Tl6Ti2O6Se (C2/m) by r²SCAN+rVV10 → calculated density 7.36 g cm⁻³, E_hull (compound itself excluded from the hull) 33 meV/atom, cohesive energy of the solid 4.64 eV/atom